{"formula": "KMg4SbBi2", "sg": "P4/mmm, no. 123", "case": "+2.4% uniaxial strain along [001], other dimensions held", "xc": "GGA-PBEsol", "computed lowest direct bandgap [eV]": 0.737}